Calculated properties

Formula & System & Theory & Remark & Result \\
\hline
(001)-oriented silicon with an otherwise bare 2×1 surface and rebonded SB step edges & reaction CH3* + H* → CH4(g) (recombinative desorption) at two neighbouring rebonded atoms at a step's foot (Si-CH3 and Si-H), 4.73 nm² cell & HSE06-D3(BJ)//r2SCAN+rVV10 & r2SCAN+rVV10 missed its lab check on barriers; a structure isn't fully relaxed; its electronic state is in doubt; the steps were kept buckled, though a level form with spins is lower in some methods & barrier height 2.87 eV \\
a-SiO₂ with a surface OH coverage of 4.1 per nm² & reaction O-H* + BuCHCH2 → O-(BuCHCH2·H)* (BuCHCH2 = 1-hexene), 1.45 nm² cell & rev-vdW-DF2//r2SCAN+rVV10 & r2SCAN+rVV10 missed its lab check on barriers; a higher saddle may lie on the way; an unconfirmed saddle; one patch of a glass that a learned potential made; the slab has a lower form & activation energy Ea referenced to the adsorbed state 1.38 eV; ΔE‡ relative to the separated reactants 0.70 eV \\